Simulation summary

Compound	Symmetry	Case	Method	Remark	Substitution energy [eV]
rhombohedral ordered Cd0.25Zn0.75Te	R3m, no. 160	aluminum on the cadmium site, substituted fraction x = 1/4	HSE06	doubtful: it includes the strain energy of another functional's geometry	1.34